First-principles data

Al4IrPt3 in R3, nonmagnetic calculation by r²SCAN => theoretical band gap 0.00 eV
Cu2ErGa2 in I4/mmm by r²SCAN => volume 16.6 Å³ per atom